With DFT-r2SCAN, we obtain for Ti4AuAsN2 (space group P-6m2) an elastic constant (C11) of 287 GPa, an elastic constant (C12) of 129 GPa, an elastic constant (C13) of 132 GPa, an elastic constant (C33) of 342 GPa and an elastic constant (C44) of 88.5 GPa.
With DFT-r2SCAN, we obtain for ZnSeO3 (space group P2_1/c) an elastic constant (C11) of 83.8 GPa, an elastic constant (C12) of 40.1 GPa, an elastic constant (C13) of 45.0 GPa, an elastic constant (C22) of 65.8 GPa, an elastic constant (C23) of 37.2 GPa and an elastic constant (C33) of 90.3 GPa.
With DFT-r2SCAN, we obtain for MnIr5 (space group Cm) an elastic constant (C11) of 528 GPa, an elastic constant (C12) of 179 GPa, an elastic constant (C13) of 234 GPa, an elastic constant (C22) of 575 GPa, an elastic constant (C23) of 182 GPa and an elastic constant (C33) of 469 GPa.
Calculations on NiAu2Sn4 (space group C2/m) with DFT-r2SCAN yield an elastic constant (C44) of 48.2 GPa, an elastic constant (C55) of 36.3 GPa, an elastic constant (C66) of 34.4 GPa, an elastic constant (C15) of -18.1 GPa, an elastic constant (C25) of 2.9 GPa and an elastic constant (C35) of 15.1 GPa.
Calculations on NbMo2Se4S2 (space group R3m) with r²SCAN+rVV10 yield an elastic constant (C11) of 183 GPa, an elastic constant (C12) of 56.7 GPa, an elastic constant (C13) of 11.5 GPa, an elastic constant (C33) of 49.2 GPa, an elastic constant (C44) of 12.1 GPa and an elastic constant (C14) of 1.4 GPa.
Calculations on SrPt(PO4)2 (space group C2/c) with DFT-r2SCAN yield an elastic constant (C11) of 101 GPa, an elastic constant (C12) of 71.9 GPa, an elastic constant (C13) of 40.5 GPa, an elastic constant (C22) of 203 GPa, an elastic constant (C23) of 70.2 GPa and an elastic constant (C33) of 143 GPa.
With DFT-r2SCAN, we obtain for Ca2BiO4 (space group Fd-3m) an elastic constant (C11) of 154 GPa, an elastic constant (C12) of 83.3 GPa and an elastic constant (C44) of 36.2 GPa.
With r²SCAN+rVV10, we obtain for SrGe3Se4 (space group Pm) an elastic constant (C46) of 1.1 GPa.
With DFT-r2SCAN, we obtain for CaZrCo4P4 (space group P4/mmm) an elastic constant (C11) of 307 GPa, an elastic constant (C12) of 63.9 GPa, an elastic constant (C13) of 94.9 GPa, an elastic constant (C33) of 222 GPa, an elastic constant (C44) of 113 GPa and an elastic constant (C66) of 98.0 GPa.
Calculations on Ag2V3TeS6 (space group Pm) with DFT-r2SCAN yield an elastic constant (C46) of 0.1 GPa.
With DFT-r2SCAN, we obtain for La2YRhAl3Si2 (space group Amm2) an elastic constant (C44) of 41.5 GPa, an elastic constant (C55) of 84.2 GPa and an elastic constant (C66) of 83.7 GPa.
Calculations on CrNbO4 (space group I4_1md) with r²SCAN+U yield an elastic constant (C11) of 463 GPa, an elastic constant (C12) of 25.8 GPa, an elastic constant (C13) of 154 GPa, an elastic constant (C33) of 431 GPa, an elastic constant (C44) of 111 GPa and an elastic constant (C66) of 43.1 GPa.
With DFT-r2SCAN, we obtain for LiNdTi2O6 (space group Pmc2_1) an elastic constant (C11) of 279 GPa, an elastic constant (C12) of 116 GPa, an elastic constant (C13) of 107 GPa, an elastic constant (C22) of 274 GPa, an elastic constant (C23) of 68.1 GPa and an elastic constant (C33) of 186 GPa.
With DFT-r2SCAN, we obtain for Mn2FeGe3 (space group Cmmm) an elastic constant (C44) of 61.5 GPa, an elastic constant (C55) of 66.7 GPa and an elastic constant (C66) of 99.5 GPa.
With r²SCAN+rVV10, we obtain for C12H36Cl3CrO6S6 (space group R-3) an elastic constant (C15) of 0.6 GPa.
Calculations on NbV2Mo2 (space group R-3m) with DFT-r2SCAN yield an elastic constant (C11) of 317 GPa, an elastic constant (C12) of 166 GPa, an elastic constant (C13) of 182 GPa, an elastic constant (C33) of 267 GPa, an elastic constant (C44) of 101 GPa and an elastic constant (C14) of 26.7 GPa.
With DFT-r2SCAN, we obtain for CaAu4Al2 (space group I4/mmm) an elastic constant (C11) of 169 GPa, an elastic constant (C12) of 113 GPa, an elastic constant (C13) of 64.4 GPa, an elastic constant (C33) of 210 GPa, an elastic constant (C44) of 19.6 GPa and an elastic constant (C66) of 25.6 GPa.
With DFT-r2SCAN, we obtain for C40 TiSi2 (space group P6_222) an elastic constant (C11) of 335 GPa, an elastic constant (C12) of 52.0 GPa, an elastic constant (C13) of 42.9 GPa, an elastic constant (C33) of 419 GPa and an elastic constant (C44) of 97.0 GPa.
With DFT-r2SCAN, we obtain for ZrTi2ZnC (space group P4/mmm) an elastic constant (C11) of 322 GPa, an elastic constant (C12) of 72.6 GPa, an elastic constant (C13) of 49.4 GPa, an elastic constant (C33) of 351 GPa, an elastic constant (C44) of 80.7 GPa and an elastic constant (C66) of 102 GPa.
Calculations on orthorhombic KSCN with DFT-r2SCAN yield an elastic constant (C44) of 9.0 GPa, an elastic constant (C55) of 7.7 GPa and an elastic constant (C66) of 19.0 GPa.
With r²SCAN+rVV10, we obtain for Ag2CdSnSe4 (space group I-42m) an elastic constant (C11) of 60.4 GPa, an elastic constant (C12) of 48.9 GPa, an elastic constant (C13) of 48.0 GPa, an elastic constant (C33) of 65.2 GPa, an elastic constant (C44) of 14.5 GPa and an elastic constant (C66) of 19.4 GPa.
Calculations on Ti6As2O (space group C2/m) with DFT-r2SCAN yield an elastic constant (C46) of 8.9 GPa.
With DFT-r2SCAN, we obtain for Zr2GaGe3 (space group Amm2) an elastic constant (C11) of 232 GPa, an elastic constant (C12) of 93.8 GPa, an elastic constant (C13) of 66.6 GPa, an elastic constant (C22) of 220 GPa, an elastic constant (C23) of 62.1 GPa and an elastic constant (C33) of 171 GPa.
Calculations on CoPtGe2 (space group P2_1/m) with DFT-r2SCAN yield an elastic constant (C44) of 87.6 GPa, an elastic constant (C55) of 111 GPa, an elastic constant (C66) of 103 GPa, an elastic constant (C15) of 0.1 GPa, an elastic constant (C25) of -14.3 GPa and an elastic constant (C35) of 5.4 GPa.